Simulation summary

NaMg4Sc in F-43m, -1.2% uniaxial strain along [111] by DFT (PBE) → N(E) within ~0.2 eV of E<sub>F</sub> 0.784 states/eV per atom
epsilon-Ag3Sn in Pmmn, +1.6% uniaxial strain along [001] by DFT (PBE) → N(E) within ~0.2 eV of E<sub>F</sub> 0.298 states/eV per atom, E(ε) − E(0) 0.675 meV/atom, σ<sub>uniaxial</sub> (tensile > 0) 0.448 GPa
ZnAl in Cmmm by DFT (PBEsol) → mean atomic volume 15.9 Å^3/atom
Zn5S3Se2 in R3m, at 2 GPa by r2SCAN+D3(BJ)-ATM → mean atomic volume 20.1 Å^3/atom
Ta2WMo2 in Fmmm, +1.6% uniaxial strain along [001], other dimensions held by EAM (force field) → E(ε) − E(0) 4.907 meV/atom, σ<sub>uniaxial</sub> (tensile > 0) 5.879 GPa
TaNbC in P2/m, no. 10, under biaxial strain of -0.5% in the (001) plane by DFT (PBEsol) → theoretical bandgap 0.00 eV
YAH (YAlO<sub>3</sub>), uniaxial strain ∥ [1-100]: -2.4% by r2SCAN meta-GGA → harmonic mean of the directional hole effective masses 1.241 m0, E(ε) − E(0) 4.009 meV/atom, σ<sub>uniaxial</sub> (tensile > 0) -4.370 GPa
Nb<sub>3</sub>Mo<sub>3</sub>Co<sub>7</sub> in R3m, no. 160 by MACE-MPA-0 (machine-learned potential) → mean atomic volume 13.1 Å^3/atom